Computed values

With HSE03, we obtain for the (100) surface of Ta6Nb (space group C2/m) (5.1 Å film) a computed VBM–CBM gap of 0.00 eV.
With DFT-LDA, we obtain for a sheet of α-MgCl2 (space group R-3m) (1 layer) a cleaving energy of 0.17 J/m^2.
With BEEF-vdW, we obtain for NbTa₈ (space group I4/mmm, No. 139) an electronic density of states near the Fermi level (within about 0.4 eV) of 1.385 states/eV per atom.
Calculations on W₃VS₅Se₃ (space group Pm, No. 6) with rev-vdW-DF2 yield an electronic density of states near the Fermi level (within about 0.4 eV) of 0.288 states/eV per atom.
With r2SCAN+SOC, we obtain for a neutral vacant selenium site (site 2 of 2) in Ba₂SiSSe₃ (space group P2₁/m, No. 11) (periodic cell with 28 atoms) a computed largest spacing between adjacent energy levels near the Fermi level of 2.433 eV and a computed ε(lowest unoccupied) − ε(highest occupied) of 2.433 eV.
Calculations on Ca₃Sb₂P (space group P6₃, No. 173) with r2SCAN+D4 yield a formation energy of -1.10 eV per atom.
With GGA-PBEsol, we obtain for arsenic on the silicon site (3-fold site) in ZrPtSi₂ (space group Cmcm, No. 63) (1/36 substitution) an electronic density of states near the Fermi level (within about 0.4 eV) of 0.258 states/eV per atom.
Calculations on Bi substituting for Mn in MnIn2S2Se2 (space group Cm) (1 in 4) with r²SCAN (remark: doubtful: it includes the strain energy of another functional's geometry) yield an energy of substitution of 1.79 eV.
Calculations on the ZnAlAsS (112̄0) surface (space group R3m, No. 160) (3.9 Å thick) with r²SCAN yield an E_vac − E_VBM of 6.14 eV.
Calculations on tantalum on the hafnium site (15-fold site) in Hf₅AlSn₂ (space group C2/c, No. 15) (1/20 substitution) with GGA-PBEsol yield an electronic density of states near the Fermi level (within about 0.4 eV) of 0.798 states/eV per atom.
Calculations on YRuIn3 (space group Pm-3m) with HSE yield an electronic density of states near the Fermi level (within about 0.4 eV) of 0.336 states/eV per atom.
Calculations on Ti3NiAgAl (space group I4/mmm) with MACE-MPA-0 (machine-learned potential) yield a polycrystalline transverse sound velocity of 2.621 km/s and a Debye temperature from elastic constants of 351.5 K.